{"compound": "Mg2Co2Ge", "space_group": "P4/mbm", "method": "HSEsol", "density of states within about 0.4 eV of the Fermi level [states/eV per atom]": 0.278, "spin polarisation near the Fermi level [%]": -11.89, "largest spin moment on one atom [μB]": 1.787}
{"compound": "In₃MgRh₄", "space_group": "No. 139", "system": "V_Rh⁰ defect, supercell of 32 atoms", "method": "PBEsol", "density of states within about 0.4 eV of the Fermi level [states/eV per atom]": 0.317}
{"compound": "Co₃Ir₃MoW", "space_group": "No. 187", "system": "V_Co⁰ defect, supercell of 24 atoms", "method": "optB88-vdW", "density of states within about 0.4 eV of the Fermi level [states/eV per atom]": 0.805, "spin polarisation near the Fermi level [%]": -0.06, "largest spin moment on one atom [μB]": 0.482}
{"compound": "AlCrCu", "space_group": "No. 129", "system": "Cu_Al⁰ defect, supercell of 24 atoms", "method": "r2SCAN+rVV10", "remark": "doubtful: the cells may be in different spin or electronic states, so their differences needn't come from the stated change", "density of states within about 0.4 eV of the Fermi level [states/eV per atom]": 0.323, "spin polarisation near the Fermi level [%]": 14.68, "net spin moment of the cell [μB]": 0.781, "largest spin moment on one atom [μB]": 2.169}
{"compound": "CCoRhY₂", "space_group": "No. 123", "system": "Rh_Co⁰ defect, supercell of 30 atoms", "method": "HSE06", "density of states within about 0.4 eV of the Fermi level [states/eV per atom]": 0.388}
{"compound": "Si₁₀Ta₂W₃", "space_group": "No. 12", "method": "HSE06", "density of states within about 0.4 eV of the Fermi level [states/eV per atom]": 0.188}
{"compound": "Au4Ag3In2", "space_group": "C2/m", "method": "optB88-vdW", "density of states within about 0.4 eV of the Fermi level [states/eV per atom]": 0.307}
{"compound": "InPd₄Sr", "space_group": "No. 216", "method": "HSE06", "density of states within about 0.4 eV of the Fermi level [states/eV per atom]": 0.307}
{"compound": "CrNi₇", "space_group": "No. 187", "system": "Ag_Ni defect (site 1 of 3), substituted fraction x = 1/21", "method": "PBEsol", "density of states within about 0.4 eV of the Fermi level [states/eV per atom]": 1.761, "spin polarisation near the Fermi level [%]": 21.82, "largest spin moment on one atom [μB]": 1.278}
{"compound": "Ir₃Ni₃Zr₂", "space_group": "No. 47", "system": "Fe_Ir defect (site 3 of 3), 16.7% Fe doping", "method": "TM", "density of states within about 0.4 eV of the Fermi level [states/eV per atom]": 0.666, "spin polarisation near the Fermi level [%]": -20.33, "net spin moment of the cell [μB]": 4.589, "largest spin moment on one atom [μB]": 2.460}
{"compound": "TiZr2TaSe8", "space_group": "C2/m", "system": "Br substituting for Se (site 1 of 4), 1 in 16", "method": "HSE12", "density of states within about 0.4 eV of the Fermi level [states/eV per atom]": 0.135}
{"compound": "K3N", "space_group": "P63/mcm", "system": "P substituting for N, 16.7% P", "method": "PBEsol", "density of states within about 0.4 eV of the Fermi level [states/eV per atom]": 0.791}
{"compound": "Mo3Al2C", "space_group": "P4132", "system": "Cu substituting for Mo, 1 in 12", "method": "r²SCAN", "density of states within about 0.4 eV of the Fermi level [states/eV per atom]": 0.525}
{"compound": "CoPt₃Sc₂Si₄", "space_group": "No. 115", "method": "HSE06", "density of states within about 0.4 eV of the Fermi level [states/eV per atom]": 0.323}
{"compound": "MnCu3Te4", "space_group": "P-43m", "system": "neutral Cu-on-Mn antisite, 32-atom cell", "method": "r²SCAN", "density of states within about 0.4 eV of the Fermi level [states/eV per atom]": 0.595, "spin polarisation near the Fermi level [%]": 11.94, "largest spin moment on one atom [μB]": 3.909}
{"compound": "HfNbNiSi2", "space_group": "C2/m", "system": "Mn substituting for Ni, 1 in 6", "method": "LDA", "density of states within about 0.4 eV of the Fermi level [states/eV per atom]": 0.536}
{"compound": "Co₃Cu₃Te₈", "space_group": "No. 166", "system": "V_Co⁰ defect, supercell of 28 atoms", "method": "PBEsol", "density of states within about 0.4 eV of the Fermi level [states/eV per atom]": 0.567}
{"compound": "Y4Ir2Pd", "space_group": "R-3m", "method": "PBEsol", "density of states within about 0.4 eV of the Fermi level [states/eV per atom]": 0.520}
{"compound": "HfNiPtZn", "space_group": "No. 119", "system": "Sc_Hf defect, substituted fraction x = 1/8", "method": "r2SCAN+SOC", "density of states within about 0.4 eV of the Fermi level [states/eV per atom]": 0.383}
{"compound": "Ir₅P₂Sc₂", "space_group": "No. 123", "system": "Pt_Ir defect (14-fold site), substituted fraction x = 1/20", "method": "r2SCAN+SOC", "density of states within about 0.4 eV of the Fermi level [states/eV per atom]": 0.331}
{"compound": "MoRu₂Si", "space_group": "No. 123", "method": "r²SCAN", "density of states within about 0.4 eV of the Fermi level [states/eV per atom]": 0.559}
{"compound": "ScZrTiAl", "space_group": "P4/nmm", "system": "neutral Zr vacancy, 32-atom cell", "method": "OFR2", "density of states within about 0.4 eV of the Fermi level [states/eV per atom]": 1.127}
{"compound": "Ge₂PV₆", "space_group": "No. 157", "system": "v_V⁰ defect (13-fold site), supercell of 27 atoms", "method": "PBEsol", "density of states within about 0.4 eV of the Fermi level [states/eV per atom]": 0.915}
{"compound": "AlAu₂Mg₃Y₃", "space_group": "No. 157", "system": "Pb_Mg defect, substituted fraction x = 1/9", "method": "HSE06", "density of states within about 0.4 eV of the Fermi level [states/eV per atom]": 0.374}
{"compound": "Cu₄InMg", "space_group": "No. 216", "system": "Zn_In defect, substituted fraction x = 1/4", "method": "PBEsol", "density of states within about 0.4 eV of the Fermi level [states/eV per atom]": 0.396}
{"compound": "CaCo₄LaP₄", "space_group": "No. 123", "method": "PBEsol", "density of states within about 0.4 eV of the Fermi level [states/eV per atom]": 0.696, "spin polarisation near the Fermi level [%]": 15.14, "largest spin moment on one atom [μB]": 0.497}
{"compound": "WC-type ruthenium monoboride", "system": "In_Ru defect, substituted fraction x = 1/18", "method": "HSE06", "density of states within about 0.4 eV of the Fermi level [states/eV per atom]": 0.220}
{"compound": "Au₂BaSn", "space_group": "No. 194", "system": "Cu_Au defect, 6.25% Cu doping", "method": "r²SCAN", "density of states within about 0.4 eV of the Fermi level [states/eV per atom]": 0.439}
{"compound": "PtPd8As2", "space_group": "P-1", "system": "neutral Pd vacancy (next to 3 As, 8 Pd and 2 Pt), 33-atom cell", "method": "SOGGA", "density of states within about 0.4 eV of the Fermi level [states/eV per atom]": 0.718}
{"compound": "In₃Mg₃PdRh₂", "space_group": "No. 189", "system": "Cu_Rh defect, substituted fraction x = 1/6", "method": "r2SCAN+rVV10", "density of states within about 0.4 eV of the Fermi level [states/eV per atom]": 0.405}
{"compound": "Ir₃Rh₃Ti₂", "space_group": "No. 187", "system": "Mn_Ti defect (site 2 of 2), substituted fraction x = 1/6", "method": "r²SCAN", "density of states within about 0.4 eV of the Fermi level [states/eV per atom]": 0.762, "spin polarisation near the Fermi level [%]": 2.80, "net spin moment of the cell [μB]": 3.185, "largest spin moment on one atom [μB]": 3.693}
{"compound": "Si₄Ta₃Zr₂", "space_group": "No. 14", "method": "PBEsol", "density of states within about 0.4 eV of the Fermi level [states/eV per atom]": 0.349}